AuInBi in C2/m, #12 by r²SCAN+rVV10 → volume per atom 25.9 Å³ per atom
Sc4PbC2Bi in P-6m2, #187 by r²SCAN → volume-normalized absorption cross section of a small nanosphere in water (400–700 nm) 17 μm²/μm³, volume-normalized absorption cross section of a small nanosphere in water (700–1350 nm) 5.4 μm²/μm³
Sr2Au4Al3Sn in P-4m2 by r²SCAN → ε2 at 0.5 eV excluding the intraband (Drude) term 78, ε2 at 0.75 eV excluding the intraband (Drude) term 61, ε2 at 1 eV excluding the intraband (Drude) term 42, ε2 at 1.25 eV excluding the intraband (Drude) term 30, ε2 at 1.5 eV excluding the intraband (Drude) term 22, ε2 at 2 eV excluding the intraband (Drude) term 17
MgRhZn in Amm2, #38 by r²SCAN → C44 74.6 GPa, C55 36.5 GPa, C66 80.0 GPa
PrIr2Ge2 in P4/nmm, #129 by r²SCAN → bulk modulus K 167 GPa
K2CeUS4 in P2/m, #10 by r²SCAN+rVV10 → K 3p electron count per atom (filled states) 6.0, potassium 3p band centre (filled states only, Fermi level at zero) -15.12 eV, Ce 5d electron count per atom (filled states) 1.7, Ce 4f electron count per atom (filled states) 1.2, cerium 4f band centre (filled states only, Fermi level at zero) -0.73 eV, U 6d electron count per atom (filled states) 2.0
LaGaN in Cmcm, #63 by r²SCAN → closest Ga–N contact distance 1.92 Å, closest La–N contact distance 2.39 Å
Ba2AlBi2 in Ibam by r²SCAN+rVV10 → unscreened Drude plasma energy 2.18 eV, minimum unscreened ħω_p over polarizations 1.81 eV, lowest-energy plasmon 9.73 eV, solar absorptance of an opaque sample 63 %, daylight transmittance of a 10 nm film 38 %, hyperbolic window width 0.00 eV
Au2AgIn in I-4m2, #119 by r²SCAN → CIELAB lightness L* 90, a* (CIELAB colour) 0.00, colour coordinate b* 2, metric chroma C*ab 2
RbCuInCl6 in C2, #5 by HSE06 → maximum absolute site-projected moment within Cu spheres 0.68 μ_B
La2Ir5B4 in Fmmm, #69 by r²SCAN → La 5d contribution to N(EF) in states per eV per La atom 0.47, La 4f contribution to N(EF) in states per eV per La atom 0.098, Ir 5d contribution to N(EF) in states per eV per Ir atom 0.20, B 2p contribution to N(EF) in states per eV per B atom 0.12
Ba2GdBiO6 in C2/m, #12 by r²SCAN → E_f -2.63 eV per atom
double perovskite LiLa2TaO6 by r²SCAN → C44 83.4 GPa, C55 70.8 GPa, C66 48.4 GPa, C15 3.0 GPa, C25 -5.7 GPa, C35 -4.3 GPa
Ca3Pd7Ga2 in R-3m by r²SCAN → unscreened Drude plasma energy 3.39 eV, minimum unscreened ħω_p over polarizations 2.84 eV, lowest-energy plasmon 8.76 eV, LSPR quality factor −ε′/ε″ (λ = 633 nm) 0.41, solar absorptance of an opaque sample 37 %, daylight transmittance of a 10 nm film 29 %
CaIr2Ga2 in I4/mmm, #139 by r²SCAN → Re(ε) at 633 nm -1.2, imaginary part of the dielectric function at 633 nm 17
GaCrTaO6 in P42nm, #102 by r²SCAN+U shifted to the HSE06 gap → refractive index at 589 nm (E ⊥ c) 2.72, refractive index for 589 nm light polarised parallel to the c-axis 2.78